1. amorphous InGaZnO$_4$ with a low mass density of 5.24 g cm⁻³, O atom (neighbours Zn at 1.97 Å (which has 4 O), In at 2.07 Å (5 O), In at 2.21 Å (6 O); 2.57 Å from the defect) at interstitial H (charge 0; as H on metal; nearest metals Zn at 1.7 Å, Zn at 1.8 Å, In at 3.0 Å, Zn at 3.1 Å and Ga at 3.5 Å): r2SCAN (remark: a learned potential made the glass; the structure isn't a minimum in HSE06; this form is never the stable one in HSE06) s-projected atomic spin population (PAW sphere) 0.003 electrons, α minus β p-electron population in the atom's PAW sphere 0.061 electrons